According to r2SCAN, YPdPb [P-62m] has a unscreened plasma energy of free electrons of 3.09 eV, a least unscreened plasma energy over polarisations of 1.73 eV, a lowest plasmon of 13.01 eV, a plasmonic quality −ε1/ε2 at 633 nm of 0.10, a sunlight absorbed by an opaque piece of 44 % and a daylight through a 10 nm film of 27 %.